Crystal  Symmetry  System  Method  Remark  Calculated Eg [eV]  experiment
andalusite (Al2SiO5)  -  -  HSE06  -  6.8  band gap = 9.2 eV (andalusite, 300 K, normal-incidence specular reflectance)
PNO2F6  C2/m  -2% biaxial strain in the (001) plane  r2SCAN  -  4.0  -
Ga2Al2BAs5  R3m  uniaxially strained by -1.2% along [0001]  r2SCAN  -  0.4  -
PtCoPb2O6  R-3  -  HSE06  -  0.0  -
C4H4GaI3N2  P-1  at 6 GPa  HSE06+D3(BJ)  -  2.9  -
CO2  P4_2/mnm  -  HSE06+D3  -  8.3  -
C5H10F6N2O4Se2  P2_1/c  in the C5H10F6N2O4S2 lattice  vdW-DF-cx  -  3.9  -
CdGa2S2Se2  P1  on the lattice of MnGa2S2Se2  PBEsol  -  1.7  unstrained CdGa2S2Se2 (phase not stated): band gap = 2.67 eV (300 K, direct, absorption)
Sr3Al2Sn4  C2/m  -  PBEsol  -  0.0  -
Hf3In  P6_3/mmc  -  optB86b-vdW  -  0.0  -
LuAuSi  P-6m2  uniaxially strained by +2.25% along [0001]  r²SCAN+D4  -  0.0  -
AgCuHgSnTe4  I-4  +3% uniaxial strain along [100], other dimensions held  HSE06  -  0.2  -
Ag2CrSe2F  Pmmn  without spin polarization  mBEEF  -  0.0  -
Nb4W5  I4/mmm  +3.6% uniaxial deformation along [110], cell otherwise fixed  vdW-DF-C09  -  0.0  -
Hg2Zn5S7  I-4m2  (001) in-plane biaxial strain of -3%  HSE06  -  1.7  -
CuTa2O6  Cmmm  -  r2SCAN  -  0.3  CuTa2O6 (phase not stated): band gap = 2.4 eV (approximate)
Ag2HgSnS2Se2  Cm  -  B3PW91  -  1.0  -
C7H3ClN2O2  P-1  -  r²SCAN+D3(BJ)  -  2.9  -
HfMo3S6Te2  P3m1  -  HSE12s  -  0.0  -
InTeBr  C2/m  -  rev-vdW-DF2  -  0.8  -
RuIr  P-3m1  -  PBEsol  -  0.0  -
BaAl2PbO6  R-3  -  vdW-DF2  -  1.8  -
TaSn3S8  P-3m1  -1.5% biaxial strain in (0001), no Poisson relaxation  OFR2  -  0.0  -
Rb2ReCl6  Fm-3m  -  GW (G₀W₀@r²SCAN)  -  3.8  -
NpGa3  P4/mmm  uniaxially strained by +2.25% along [110]  HSE06  not the ground state  0.0  -
Zn2CuGaSe4  Pmm2  -  HSE06  -  0.7  -
WInO4  P-3m1  -  HSE06  -  5.2  -
MgTiCdGa  Pmmm  -1% biaxial strain in the (010) plane  HSE06  -  0.0  -
HfMnCoRh  F-43m  -  LAK  -  0.0  -
SnBiSe2  P21/m  -  HSE06  -  0.0  -
Li14Mn2O9  P-3  (0001) in-plane biaxial strain of +3%  HISS  -  4.7  -
La2TiZnAs2O2  P-4m2  in the La2TiZnSb2O2 lattice  HSE06  -  0.0  -